DFT results

Calculations on Ca₂Ni₃RhSi₄ (P4̄m2, no. 115) with r2SCAN yield a real part of the dielectric constant at a wavelength of 633 nm of -5.8 and a dielectric loss factor ε″ at 633 nm wavelength of 15.